Calculated properties

crystal & symmetry & method & result \\
\hline
Ca$_2$Sn$_3$Bi$_3$ & P$\bar{6}$2m, no. 189 & r²SCAN+rVV10 & Ca 3d partial density of states at the Fermi level per eV per Ca atom 0.20; Sn 5s partial density of states at the Fermi level per eV per Sn atom 0.11; Sn 5p partial density of states at the Fermi level per eV per Sn atom 0.13; Bi 6s partial density of states at the Fermi level per eV per Bi atom 0.011; Bi 6p partial density of states at the Fermi level per eV per Bi atom 0.48 \\
Y$_3$Cu$_2$Ga$_7$ & Cmmm, no. 65 & r2SCAN meta-GGA & Y 4d partial density of states at the Fermi level per eV per Y atom 0.69; Cu 3d partial density of states at the Fermi level per eV per Cu atom 0.13; Ga 4s partial density of states at the Fermi level per eV per Ga atom 0.041; Ga 4p partial density of states at the Fermi level per eV per Ga atom 0.26 \\
Zr$_3$RuAl$_3$Si$_2$ & P$\bar{6}$2m, no. 189 & r2SCAN meta-GGA & Zr 4d partial density of states at the Fermi level per eV per Zr atom 1.04; Ru 4d partial density of states at the Fermi level per eV per Ru atom 0.54; Al 3p partial density of states at the Fermi level per eV per Al atom 0.17; Si 3p partial density of states at the Fermi level per eV per Si atom 0.10 \\
YIn5 & Cmmm & r2SCAN meta-GGA & Y 4d partial density of states at the Fermi level per eV per Y atom 0.62; In 5s partial density of states at the Fermi level per eV per In atom 0.13; In 5p partial density of states at the Fermi level per eV per In atom 0.28 \\
beta-W-type Nb$_3$In & - & r2SCAN meta-GGA & Nb 4d partial density of states at the Fermi level per eV per Nb atom 1.81; In 5s partial density of states at the Fermi level per eV per In atom 0.043; In 5p partial density of states at the Fermi level per eV per In atom 0.49 \\
BaBi$_2$CuS$_4$ & Cmcm, no. 63 & r²SCAN+rVV10 & Ba 5d partial density of states at the Fermi level per eV per Ba atom 0.041; Bi 6s partial density of states at the Fermi level per eV per Bi atom 0.003; Bi 6p partial density of states at the Fermi level per eV per Bi atom 0.42; Cu 3d partial density of states at the Fermi level per eV per Cu atom 0.008; S 3p partial density of states at the Fermi level per eV per S atom 0.049 \\
Ti$_3$Rh$_2$Pd$_2$ & C2/m, no. 12 & r2SCAN meta-GGA & Ti 3d partial density of states at the Fermi level per eV per Ti atom 1.17; Rh 4d partial density of states at the Fermi level per eV per Rh atom 0.39; Pd 4d partial density of states at the Fermi level per eV per Pd atom 0.20 \\
La$_2$PdAu & Pmc2$_1$, no. 26 & r2SCAN meta-GGA & La 5d partial density of states at the Fermi level per eV per La atom 1.15; La 4f partial density of states at the Fermi level per eV per La atom 0.11; Pd 4d partial density of states at the Fermi level per eV per Pd atom 0.11; Au 5d partial density of states at the Fermi level per eV per Au atom 0.061 \\